With HSE06, we obtain for monazite-type CaSO₄ an energy of formation of -2.27 eV per atom. Experimentally, CaSO4 (anhydrite, Cmcm) has a formation enthalpy of -1434.5 kJ/mol, or -2.4779 eV/atom (298 K).
Calculations on the (010) surface of Ga2AlBAs4 in Cm (3.8 Å film) with optPBE-vdW yield a calculated band gap of 1.56 eV.
Calculations on a neutral Sc vacancy in ScSbO4 in C2/c (24-atom cell) with DD-RSH-CAM (remark: doubtful) yield a calculated widest gap near the Fermi level of 1.401 eV.
With HSE06, we obtain for neutral interstitial La (Laᵢ) in SrLaIr in #156 (27-atom cell, from the pure elements) (remark: doubtful: it includes the strain energy of another functional's geometry) a defect formation energy of 0.84 eV.